crystal & method & remark & BDE at 298 K [kJ mol⁻¹] \\
\hline
the gas-phase reaction GeCl(OH)3 → GeCl(OH)2 + OH & r2SCAN-D4//PBE0-D3(BJ) & not checked against measurements & 404.0 \\